Simulation summary

ordered Mg<sub>0.75</sub>Cd<sub>0.25</sub>Te in No. 215, Y<sub>Mg</sub>, alloy with ordered site occupancies; DD-RSH-CAM; distance between Y and its nearest neighbor Te in the +1 charge state 2.94 Å; yttrium displacement from the lattice site in the +1 charge state 0.02 Å; distance between Y and its nearest neighbor Te in the -1 charge state 2.96 Å; yttrium displacement from the lattice site in the -1 charge state 0.35 Å